[HSE06 on r²SCAN+rVV10 geometries] O-deficient, N-doped monoclinic ZrO₂ (P21/c), 3.12% of anion sites holding N and 1.56% of O sites empty for charge neutrality, clamped to the polar phase's (001) plane at 0% biaxial strain, in its own lowest orientation, Zr32O61N2 cell (remark: not checked against measurements): top of the occupied states relative to that of the polar orthorhombic Pca2_1 film, anion-aligned = -0.05 eV, conduction-band-minimum shift from the polar Pca21 film's value, anion-aligned = 0.08 eV
[HSE06 on r²SCAN+rVV10 geometries] monoclinic Hf₀.₅Zr₀.₅O₂ (P21/c) missing 1.56% of its O atoms, with the resulting vacancies uncompensated, clamped to the polar phase's (111) plane at +2% biaxial strain, in its own lowest orientation, one quasi-random Hf16Zr16O63 cell (remark: not checked against measurements): top of the occupied states relative to that of the polar orthorhombic Pca2_1 film, anion-aligned = 0.00 eV, conduction-band-minimum shift from the polar Pca21 film's value, anion-aligned = 0.08 eV
[HSE06 on r²SCAN+rVV10 geometries] Al-doped tetragonal (P42/nmc) ZrO₂ with Al on 12.5% of cation sites and compensating vacancies on 3.12% of O sites, clamped to the polar phase's (001) plane at -2% biaxial strain, in its own lowest orientation, one quasi-random Zr28Al4O62 cell (remark: not checked against measurements; the polar phase is strongly distorted; the tetragonal cell is distorted, and is tetragonal only on average): top of the occupied states relative to that of the polar orthorhombic Pca2_1 film, anion-aligned = -0.20 eV, conduction-band-minimum shift from the polar Pca21 film's value, anion-aligned = -0.01 eV
[HSE06 on r²SCAN+rVV10 geometries] La-doped tetragonal (P42/nmc) HfO₂ with La on 6.25% of cation sites and compensating vacancies on 1.56% of O sites, clamped to the polar phase's (111) plane at -3% biaxial strain, in its own lowest orientation, one quasi-random Hf30La2O63 cell (remark: not checked against measurements; the tetragonal cell is distorted, and is tetragonal only on average): top of the occupied states relative to that of the polar orthorhombic Pca2_1 film, anion-aligned = -0.03 eV, conduction-band-minimum shift from the polar Pca21 film's value, anion-aligned = 0.65 eV
[HSE06 on r²SCAN+rVV10 geometries] monoclinic (P21/c) Hf0.5Zr0.5O2 with Mg on 6.25% of the cation sites and compensating vacancies on 3.12% of the O sites, clamped to the polar phase's (111) plane at +2% biaxial strain, in its own lowest orientation, one quasi-random Hf15Zr15Mg2O62 cell (remark: not checked against measurements): top of the occupied states relative to that of the polar orthorhombic Pca2_1 film, anion-aligned = -0.12 eV, conduction-band-minimum shift from the polar Pca21 film's value, anion-aligned = -0.24 eV
[HSE06 on r²SCAN+rVV10 geometries] nitrogen-doped t-HfO₂ (P42/nmc), anion-site dopant fraction 3.12%, compensating oxygen-vacancy fraction 1.56% of O sites, clamped to the polar phase's (111) plane at -2% biaxial strain, in its own lowest orientation, Hf32O61N2 cell (remark: not checked against measurements; the tetragonal cell is distorted, and is tetragonal only on average): top of the occupied states relative to that of the polar orthorhombic Pca2_1 film, anion-aligned = 0.26 eV, conduction-band-minimum shift from the polar Pca21 film's value, anion-aligned = 0.70 eV
[HSE06 on r²SCAN+rVV10 geometries] monoclinic HfO₂ (P21/c) missing 1.56% of its O atoms, with the resulting vacancies uncompensated, clamped to the polar phase's (001) plane at 0% biaxial strain, in its own lowest orientation, Hf32O63 cell (remark: not checked against measurements): top of the occupied states relative to that of the polar orthorhombic Pca2_1 film, anion-aligned = -0.08 eV, conduction-band-minimum shift from the polar Pca21 film's value, anion-aligned = -0.16 eV
[HSE06 on r²SCAN+rVV10 geometries] Ba-doped monoclinic HfO₂ (P21/c) with Ba on 6.25% of cation sites and charge-compensating vacancies on 3.12% of O sites, clamped to the polar phase's (111) plane at -2% biaxial strain, in its own lowest orientation, one quasi-random Hf30Ba2O62 cell (remark: not checked against measurements; the monoclinic phase is strongly distorted): top of the occupied states relative to that of the polar orthorhombic Pca2_1 film, anion-aligned = -0.11 eV, conduction-band-minimum shift from the polar Pca21 film's value, anion-aligned = -0.08 eV
[HSE06 on r²SCAN+rVV10 geometries] Ce-doped monoclinic HfO₂ (P21/c) with 12.5% of cation sites substituted, clamped to the polar phase's (001) plane at 0% biaxial strain, in its own lowest orientation, one quasi-random Hf28Ce4O64 cell (remark: not checked against measurements): top of the occupied states relative to that of the polar orthorhombic Pca2_1 film, anion-aligned = -0.08 eV, conduction-band-minimum shift from the polar Pca21 film's value, anion-aligned = 0.08 eV
[HSE06 on r²SCAN+rVV10 geometries] antipolar orthorhombic (Pbca) ZrO2 with Sc on 12.5% of the cation sites and compensating vacancies on 3.12% of the O sites, clamped to the polar phase's (111) plane at 0% biaxial strain, in its own lowest orientation, one quasi-random Zr28Sc4O62 cell (remark: not checked against measurements; the polar phase is strongly distorted): top of the occupied states relative to that of the polar orthorhombic Pca2_1 film, anion-aligned = -0.11 eV, conduction-band-minimum shift from the polar Pca21 film's value, anion-aligned = -0.04 eV
[HSE06 on r²SCAN+rVV10 geometries] Zn-doped polar orthorhombic ZrO₂ (Pca2₁) with Zn on 3.12% of cation sites and charge-compensating vacancies on 1.56% of O sites, clamped to the polar phase's (001) plane at 0% biaxial strain, in its own lowest orientation, one quasi-random Zr31ZnO63 cell (remark: not checked against measurements): top of the occupied states relative to that of the polar orthorhombic Pca2_1 film, anion-aligned = 0.00 eV, conduction-band-minimum shift from the polar Pca21 film's value, anion-aligned = 0.00 eV
[HSE06 on r²SCAN+rVV10 geometries] monoclinic (P21/c) ZrO2 with Nd on 6.25% of the cation sites and compensating vacancies on 1.56% of the O sites, clamped to the polar phase's (001) plane at -2% biaxial strain, in its own lowest orientation, one quasi-random Zr30Nd2O63 cell (remark: not checked against measurements; 4f levels left out): top of the occupied states relative to that of the polar orthorhombic Pca2_1 film, anion-aligned = -0.12 eV, conduction-band-minimum shift from the polar Pca21 film's value, anion-aligned = 0.02 eV
[HSE06 on r²SCAN+rVV10 geometries] antipolar orthorhombic (Pbca) HfO2 with Sr on 6.25% of the cation sites and compensating vacancies on 3.12% of the O sites, clamped to the polar phase's (001) plane at +2% biaxial strain, in its own lowest orientation, one quasi-random Hf30Sr2O62 cell (remark: not checked against measurements): top of the occupied states relative to that of the polar orthorhombic Pca2_1 film, anion-aligned = -0.12 eV, conduction-band-minimum shift from the polar Pca21 film's value, anion-aligned = 0.63 eV
[HSE06 on r²SCAN+rVV10 geometries] lutetium-doped Hf₀.₅Zr₀.₅O₂, antipolar orthorhombic phase (Pbca), 6.25% of cation sites doped, 1.56% of oxygen sites vacant as compensation, clamped to the polar phase's (001) plane at -2% biaxial strain, in its own lowest orientation, one quasi-random Hf15Zr15Lu2O63 cell (remark: not checked against measurements): top of the occupied states relative to that of the polar orthorhombic Pca2_1 film, anion-aligned = -0.15 eV, conduction-band-minimum shift from the polar Pca21 film's value, anion-aligned = -0.01 eV
[HSE06 on r²SCAN+rVV10 geometries] Zn-doped monoclinic Hf₀.₅Zr₀.₅O₂ (P21/c) with Zn on 3.12% of cation sites and charge-compensating vacancies on 1.56% of O sites, clamped to the polar phase's (111) plane at 0% biaxial strain, in its own lowest orientation, one quasi-random Zr16Hf15ZnO63 cell (remark: not checked against measurements; the monoclinic phase is strongly distorted): top of the occupied states relative to that of the polar orthorhombic Pca2_1 film, anion-aligned = -0.13 eV, conduction-band-minimum shift from the polar Pca21 film's value, anion-aligned = 0.15 eV
[HSE06 on r²SCAN+rVV10 geometries] Nd-doped polar orthorhombic HfO₂ (Pca2₁) with Nd on 6.25% of cation sites and charge-compensating vacancies on 1.56% of O sites, clamped to the polar phase's (111) plane at -2% biaxial strain, in its own lowest orientation, one quasi-random Hf30Nd2O63 cell (remark: not checked against measurements; 4f levels left out): top of the occupied states relative to that of the polar orthorhombic Pca2_1 film, anion-aligned = -0.01 eV, conduction-band-minimum shift from the polar Pca21 film's value, anion-aligned = 0.01 eV
[HSE06 on r²SCAN+rVV10 geometries] Ti-doped monoclinic Hf₀.₅Zr₀.₅O₂ (P21/c) with 12.5% of cation sites substituted, clamped to the polar phase's (111) plane at +2% biaxial strain, in its own lowest orientation, one quasi-random Hf14Zr14Ti4O64 cell (remark: not checked against measurements): top of the occupied states relative to that of the polar orthorhombic Pca2_1 film, anion-aligned = -0.07 eV, conduction-band-minimum shift from the polar Pca21 film's value, anion-aligned = 0.05 eV
[HSE06 on r²SCAN+rVV10 geometries] Sc-doped monoclinic HfO₂ (P21/c) with Sc on 6.25% of cation sites and charge-compensating vacancies on 1.56% of O sites, clamped to the polar phase's (111) plane at +1% biaxial strain, in its own lowest orientation, one quasi-random Hf30Sc2O63 cell (remark: not checked against measurements): top of the occupied states relative to that of the polar orthorhombic Pca2_1 film, anion-aligned = -0.21 eV, conduction-band-minimum shift from the polar Pca21 film's value, anion-aligned = -0.13 eV
[HSE06 on r²SCAN+rVV10 geometries] Er-doped monoclinic HfO₂ (P21/c) with Er on 6.25% of cation sites and charge-compensating vacancies on 1.56% of O sites, clamped to the polar phase's (001) plane at 0% biaxial strain, in its own lowest orientation, one quasi-random Hf30Er2O63 cell (remark: not checked against measurements; 4f levels left out): top of the occupied states relative to that of the polar orthorhombic Pca2_1 film, anion-aligned = -0.06 eV, conduction-band-minimum shift from the polar Pca21 film's value, anion-aligned = 0.38 eV
[HSE06 on r²SCAN+rVV10 geometries] gallium-doped Hf₀.₅Zr₀.₅O₂, antipolar orthorhombic phase (Pbca), 12.5% of cation sites doped, 3.12% of oxygen sites vacant as compensation, clamped to the polar phase's (111) plane at +2% biaxial strain, in its own lowest orientation, one quasi-random Hf14Zr14Ga4O62 cell (remark: not checked against measurements; the polar phase is strongly distorted): top of the occupied states relative to that of the polar orthorhombic Pca2_1 film, anion-aligned = 0.06 eV, conduction-band-minimum shift from the polar Pca21 film's value, anion-aligned = 0.22 eV